DFT results

crystal; symmetry; system; method; remark; result
PH3 adsorbed on zinc-blende ZnS(110), with one H2S for each top Zn, a third of them split into SH and H; -; coverage 0.82 per nm², intact; rev-vdW-DF2//r²SCAN+rVV10; not checked against measurements; E_ads (negative for stable adsorption) -0.28 eV
a free-standing (100) film of 8 cation layers cut from tetragonal (P42/nmc) HfO2; -; indexed on a 3.6 × 3.6 × 5.2 Å cell, with 1 × (O replaced by 2 F) on each face per 37 Å² cell; r²SCAN+rVV10; "not checked against measurements; it may have no barrier to the lower form; only metastable"; "surface stress along the 5.16 Å cell edge (tensile positive) -0.40 N/m; surface stress ⊥ 5.16 Å cell edge (+ tensile, − compressive) 2.20 N/m"
protolytic elimination of HF from SiF2(NH2)2 + NH3 to form SiF(NH2)3 in the gas phase; -; -; transition-state theory with Eckart tunneling on ωB97M-V//ωB97X-D3(BJ); this method missed its lab check on rates; "log10 per-collision reaction probability (HPL, 100 °C) -16.6; log10 per-collision reaction probability (HPL, 200 °C) -14.2; log10 per-collision reaction probability (HPL, 300 °C) -12.6; log10 per-collision reaction probability (HPL, 400 °C) -11.5"
amorphous In-Ga oxide (In:Ga = 2:1); -; "O atom (bonded to 3 In and 1 Ga; 2.80 Å from the defect) at an O vacancy (charge 0; the missing O was bonded to 2 In and 1 Ga; nearest metals Ga at 1.7 Å, In at 1.9 Å, In at 2.4 Å, In at 3.0 Å and Ga at 3.1 Å)"; HSE06 on r²SCAN geometries; "such values missed their lab check; a learned potential made the glass"; ¹⁷O quadrupole coupling constant (C_Q) 3.28 MHz
amorphous In-Ga-Zn-O (In:Ga:Zn = 3:1:1); -; In atom (bonded to 5 O at 2.03 to 2.59 Å), defect-free quenched configuration #8; r²SCAN with semicore states; "such values missed their lab check, which had only other elements; a learned potential made the glass"; nuclear quadrupole interaction constant C_Q(¹¹⁵In) 280 MHz
amorphous indium zinc oxide with an atomic In:Zn ratio of 1:2; -; "Zn atom (bonded to 5 O; 3.35 Å from the defect) at interstitial H (charge +1; as a hydroxyl; nearest metals Zn at 2.3 Å, In at 2.7 Å, Zn at 2.8 Å, In at 2.9 Å and Zn at 3.0 Å)"; HSE06 on r²SCAN geometries; "such values missed their lab check; a learned potential made the glass; includes a lasting rearrangement of the glass"; ⁶⁷Zn NMR quadrupolar coupling parameter C_Q -13.9 MHz
the aqueous cleavage of the Si-N bond of SiF2-NH in the ring SiF2NH(SiH2NH) (a cluster model of silicon nitride) by water (helped by H3PO4); -; 3 further explicit waters, etchant at 1 mol/L, associative path; ωB97M-V/SMD//B3LYP-D4; this method missed its lab check; "E_elec(RC) rel. to isolated reactants -34.0 kJ/mol; electronic energy ΔE of the first TS (formation of the silicon-oxygen bond) with the isolated reactants as zero -33.4 kJ/mol; first-intermediate (adduct) electronic energy relative to the free reactants -40.9 kJ/mol; TS2 electronic energy (3 × H transfer, vs. free reactants) -25.7 kJ/mol; relative electronic energy of the second intermediate (adduct, separated reactants set to zero) -126.6 kJ/mol; electronic energy of transition state 3, where the silicon–oxygen bond forms, relative to infinitely separated reactants -95.7 kJ/mol"
excess Co atom in non-crystalline Sc2O3; -; charge state +3, E_F at midgap, averaged over the lowest-energy site of each cell; HSE06 on r²SCAN geometries; "not checked against measurements; a learned potential made the glass"; solution energy relative to a free Co atom -2.31 eV
diamond cubic Si; Fd-3m; In on Si's site next to interstitial Ni, net spin 0 μB at charge +1 and 1 μB at charge 0; HSE06; such energies were too low in their lab check; "vertical optical emission energy, conduction band to defect, charge +1 before capture 0.92 eV; E_abs for electron photoemission to the conduction band from q = 0 (vertical) 1.14 eV; vertical optical ionization energy, hole to the valence band, initial charge state +1 0.22 eV"
Sn dopant at the coincidence-matched Ru(0001)–Ti(0001) heterointerface; -; area per solute 1.01 nm², surface cell ratio 16:13, relative rotation 13.9°, residual Ti strain 2.2% / 2.2%; PBEsol; "the same calculation in r2SCAN missed its lab check; an idealized interface, with no sites tried inside the Ti; the conductor would break within itself first"; Rice-Wang change in work of separation per solute atom, solute on the Ti fracture surface (negative if embrittling) -0.93 eV
amorphous indium zinc oxide with an atomic In:Zn ratio of 2:1; -; In atom (bonded to 6 O at 2.12 to 2.22 Å), defect-free quenched configuration #4; LAK on r²SCAN geometries; "such values missed their lab check, which had only other elements; a learned potential made the glass"; nuclear quadrupole interaction constant C_Q(¹¹⁵In) 144 MHz
attack of aqueous HF2⁻ that breaks the Si–Si bond of the Si cluster model SiF3-SiF3; -; associative attack at 1 molar etchant, with 3 more water molecules included explicitly; PBE0-D3(BJ)/SMD//B3LYP-D4; this method missed its lab check; "ΔG(separated reactants → reactant complex) at 25 °C -10.9 kJ/mol; ΔG(INT1, adduct) at 25 °C relative to separated reactants -48.6 kJ/mol; G(TS2) − G(separated reactants) at 25 °C (TS2: Si–F formation + 2 H transfers) -46.5 kJ/mol; free energy of intermediate 2 (an adduct) with respect to the isolated reactants at 25 °C -66.8 kJ/mol; G(TS3) − G(separated reactants), Si–Si breaks, 25 °C -20.6 kJ/mol; Gibbs free energy of intermediate 3 (bond cleaved, new group on the central atom) relative to the separated reactants at 25 °C -40.1 kJ/mol"
Si-Si bond cleavage in SiF3-Si(OH)3 (a cluster model of silicon) by HF in aqueous solution; -; associative attack at 1 molar etchant, with 3 more water molecules included explicitly; ωB97M-V/SMD//B3LYP-D4; "this method missed its lab check; the change with temperature is unreliable"; "ΔG‡ at 80 °C (maximum rise in G from the reactants or any prior on- or off-path minimum) 88.0 kJ/mol; log10 of the Eyring rate constant per bond (s⁻¹) at 80 °C and 1 M etchant -0.1"
the aqueous cleavage of the Si-Si bond of Si(SiH3)F2-SiH3 (a cluster model of silicon) by F⁻; -; 6 further explicit waters, etchant at 1 mol/L, associative path; PBE0-D3(BJ)/SMD//B3LYP-D4; this method missed its lab check; "ΔG(separated reactants → reactant complex) at 25 °C 19.6 kJ/mol; Gibbs energy of the first transition state relative to the separated reactants (Si-F forms and Si-O forms, 25 °C) 54.3 kJ/mol; ΔG(INT1, adduct) at 25 °C relative to separated reactants 18.8 kJ/mol; G(TS2) − G(separated reactants) for the Si–Si bond-breaking step at 25 °C 55.5 kJ/mol; relative Gibbs energy ΔG of INT2 (bond cleaved, incoming group bound to the central atom, 25 °C, separated reactants as zero) 34.3 kJ/mol; Gibbs energy ΔG of transition state 3 (hydrogen transfer step) with respect to infinitely separated reactants at 25 °C 34.0 kJ/mol"
a bilayer of WSiGeN4 (N-Si-N-W-N-Ge-N from the bottom) on WSi2N4 in AbBcBbA CaAbAaC stacking; -; sites lettered from the bottom, anions in capitals, strained to a common lattice; rev-vdW-DF2; not checked against measurements; "E_VBM − E_vac (top side) -5.827 eV; conduction-band minimum (CBM) measured from the upper-surface vacuum level -4.095 eV"
amorphous SiO2 with 4.1 nm⁻² Si-CH3; -; one impact of a neutral 25 eV Kr atom, incidence angle 0° from the normal, closest approach of the incident line 0.98 Å to H 1.2 Å up and 1.54 Å to H 1.4 Å up from the top, substrate temperature 0 K, depths taken below the uppermost host atom, with negative values above it; r²SCAN molecular dynamics; "one trajectory, not a mean; a learned potential made the glass"; "projectile depth in the 1.3 fs snapshot -4.13 Å; projectile depth in the 10.3 fs snapshot -3.44 Å; projectile depth in the 19.3 fs snapshot -2.77 Å; projectile depth in the 28.3 fs snapshot -2.15 Å; projectile depth in the 35.8 fs snapshot -1.67 Å; projectile depth in the 38.8 fs snapshot -1.50 Å"
S on a Si site at the Si-terminated NiSi2(111)/N-terminated TiN(111) coincidence interface; -; solute on an Si site 3.2 Å from the interface, one per 0.88 nm², 7:12 cell match, 10.9° rotation, TiN strain -2.8% and -2.8%; r²SCAN; "not checked against measurements; an idealized interface, with no sites tried inside the TiN"; segregation energy relative to a substitutional site in bulk NiSi2 (negative = favorable segregation) -0.82 eV
amorphous indium gallium oxide with an atomic In:Ga ratio of 1:5; -; Ga atom (bonded to 4 O at 1.83 to 1.97 Å), defect-free quenched configuration #7; LAK on r²SCAN geometries; "such values missed their lab check; a learned potential made the glass; the sign means little, as η is near 1"; ⁷¹Ga QCC (C_Q) 12.9 MHz
H-terminated 4H-SiC(000-1) (one H per top C) with 9.2 H per nm² replaced by Cl; -; reaction H(surface) + 1/2 Cl2(g) → Cl(surface) + 1/2 H2(g), 0.98 nm² supercell; r²SCAN+rVV10; "this method missed its lab check on metals; a rebuilt layer, which a real surface needn't reach; on the hexagonally stacked one of this polytype's two terraces"; cumulative average reaction energy up to this coverage, starting from zero 0.00 eV
solid Mg(thf)(C5H5)2; -; molecular solid, C2/c, 2 f.u. per primitive cell; rev-vdW-DF2; -; "ρ_calc 1.282 g/cm^3; unique-axis lattice constant 9.633 Å; lowest optical phonon frequency at q = 0 39 1/cm"
GaSe; P63/mmc; cleavage on the (0001) plane, β-GaS-type structure, cut between atomic planes 3.31 Å apart, with Se outermost on both sides; r²SCAN+rVV10; -; "unrelaxed separation energy at an opening displacement of 0.15 Å 0.003 J/m^2; unrelaxed separation energy at an opening displacement of 0.3 Å 0.013 J/m^2; unrelaxed separation energy at an opening displacement of 0.45 Å 0.028 J/m^2; unrelaxed separation energy at an opening displacement of 0.6 Å 0.044 J/m^2; unrelaxed separation energy at an opening displacement of 0.8 Å 0.066 J/m^2; unrelaxed separation energy at an opening displacement of 1.05 Å 0.093 J/m^2"
hydroxylated monoclinic ZrO2(001), with 7.5 bridging OH per nm², after replacing 5.6 OH per nm² by Cl; -; reaction OH(surface) + 1/2 Cl2(g) → Cl(surface) + 1/2 O2(g) + 1/2 H2(g), 1.07 nm² cell; HSE06//r²SCAN+rVV10; not checked against measurements; cumulative average reaction energy up to this coverage, starting from zero 1.71 eV
C; Fd-3m; Be on C's site next to a vacancy of C, charge -1, spin 1/2, about Cs symmetry, nucleus: C with 3 C at 1.51 to 1.53 Å and 1 Be at 1.74 Å, 4.02 Å from the atom with the most spin; HSE06; -; "carbon-13 contact hyperfine coupling 39.5 MHz; dipolar ¹³C hyperfine coupling constant T (A∥ = a_iso + 2T) 7.56 MHz; Voronoi spin population of the atom 0.061 electrons; local s-channel spin population (PAW-sphere projection) 0.007 electrons; integrated p spin density inside the atomic PAW sphere 0.041 electrons"
theta-alumina; -; (Ga_Al–V_Al) defect complex, charge -2, spin 1/2, on the Al site with 4 O at a mean 1.77 Å and the Al site with 4 O at a mean 1.77 Å, about C1 symmetry, nucleus: Al with 6 O at 1.84 to 1.97 Å, part of the defect, 3.54 Å from the atom with the most spin; PBEsol on HSE06 geometries; -; "²⁷Al C_Q 5.58 MHz; Voronoi spin population of the atom 0.000 electrons"